Computed values

full-Heusler MnFe2Si by PET-OMat-S (machine-learned potential) -> min. optical phonon freq. at Γ (imag. as negative) 269.1 cm⁻¹
Cu2Ga2SeTe3 [C2] by r2SCAN -> min. optical phonon freq. at Γ (imag. as negative) 60.78 cm⁻¹
ZrSn2S4Se2 [P3m1], at 4 GPa by PET-OMat-S+D3(BJ) (machine-learned potential) -> min. optical phonon freq. at Γ (imag. as negative) 36.52 cm⁻¹
BeZn3Te4 [P-4m2] by r2SCAN -> min. optical phonon freq. at Γ (imag. as negative) 51.42 cm⁻¹, isotropic average of the lattice thermal conductivity tensor at 300 K 14.37 W/m-K, phonon thermal conductivity perpendicular to the c-axis at 300 K 15.27 W/m-K, lattice contribution to the c-axis thermal conductivity at 300 K 12.56 W/m-K, average κ_L at 300 K (isotopically pure) 15.04 W/m-K
In6PSb5 [C222], at 2 GPa by PBEsol -> min. optical phonon freq. at Γ (imag. as negative) 31.91 cm⁻¹
RuO2 [P42/mnm] by MACE-MPA-0 (machine-learned potential) -> min. optical phonon freq. at Γ (imag. as negative) 136.2 cm⁻¹
NiPtPb2 [P-3m1] by HSE06 -> min. optical phonon freq. at Γ (imag. as negative) 96.44 cm⁻¹
Hf2Ga [I4/mmm] by N12 -> min. optical phonon freq. at Γ (imag. as negative) 139.7 cm⁻¹
Ga3AlPAs3 [P3m1], +2% biaxial strain in the (0001) plane by PET-OMat-S+D3(BJ) (machine-learned potential) -> min. optical phonon freq. at Γ (imag. as negative) 48.41 cm⁻¹
Co4ZrTaSi4 [Cmmm], under biaxial strain of +1.6% in the (001) plane by PBEsol -> min. optical phonon freq. at Γ (imag. as negative) 99.99 cm⁻¹
GeCu2O4 [Fddd], under biaxial strain of +2% in the (110) plane by r2SCAN -> min. optical phonon freq. at Γ (imag. as negative) 107.2 cm⁻¹
Na2In2SeTe3 [C2] by PBEsol -> min. optical phonon freq. at Γ (imag. as negative) 28.33 cm⁻¹
SrH2PbO2BrCl [Cm], under uniaxial strain of +2% in the [100] direction by r2SCAN -> min. optical phonon freq. at Γ (imag. as negative) 48.66 cm⁻¹, ε_∞ (isotropic average) 3.505, isotropically averaged refractive index n(λ → ∞) 1.872
SnGe4 [R3m], +0.8% uniaxial strain along [0001] by PBEsol -> min. optical phonon freq. at Γ (imag. as negative) 36.50 cm⁻¹
WCo3Al2 [P4/mmm], ε_biax = +1.5% in the (001) plane, all other strains zero by HSE06 -> min. optical phonon freq. at Γ (imag. as negative) 116.5 cm⁻¹
Ag2GeSTe2 [P3m1] by PET-OMat-S (machine-learned potential) -> min. optical phonon freq. at Γ (imag. as negative) -54.81 cm⁻¹
W8Pd [I4/mmm] by PBEsol -> min. optical phonon freq. at Γ (imag. as negative) 69.26 cm⁻¹
Zr2Pt2GaSb [I-42d] by HSE06 -> min. optical phonon freq. at Γ (imag. as negative) 103.0 cm⁻¹
CrB-type VB [Cmcm], -2.4% uniaxial strain along [010] by WC -> min. optical phonon freq. at Γ (imag. as negative) 285.1 cm⁻¹
Pd2LiCd5 [Cmmm] by PET-OMat-S (machine-learned potential) -> min. optical phonon freq. at Γ (imag. as negative) 45.61 cm⁻¹
CaSnI4 [C2/m] by LDA -> min. optical phonon freq. at Γ (imag. as negative) 33.89 cm⁻¹
HfTiSi [P4/nmm] by MACE-MPA-0 (machine-learned potential) -> min. optical phonon freq. at Γ (imag. as negative) 97.78 cm⁻¹
NbB4 [Immm] by r2SCAN -> min. optical phonon freq. at Γ (imag. as negative) 312.4 cm⁻¹
Cs2Rb2BeAsP [R3m], under biaxial strain of +0.75% in the (0001) plane by r2SCAN+D3(BJ)-ATM -> min. optical phonon freq. at Γ (imag. as negative) 31.79 cm⁻¹, ε_∞ (isotropic average) 4.365, isotropically averaged refractive index n(λ → ∞) 2.089